amorphous SiO2 with 4.1 OH per nm², reaction O-H* + Ru(EtCp)2 → O-Ru(EtCp)* + EtCpH (Ru(EtCp)2 = bis(ethylcyclopentadienyl)ruthenium) at a full inhibitor layer of (dimethylamino)trimethylsilane (bound by SiMe3(NMe2) + H* → SiC3H9* + C2H7N; 2.8 per nm²), 1.45 nm² cell, gas at 10 Pa | transition-state theory on optB88-vdW//r2SCAN+rVV10 (remark: not checked against measurements; a higher saddle may lie on the way; an unconfirmed saddle; one patch of a glass that a learned potential made; the slab has a lower form; with estimated vibrations) | Arrhenius activation energy of the reaction from the adsorbed state (250 °C): 4.06 eV | log10 of the rate constant of the reaction from the adsorbed state in s⁻¹ (250 °C): -28.0 | log10 of the reverse rate constant in s⁻¹ (250 °C): 5.7 | log10 of the reaction probability per collision (250 °C): -39.0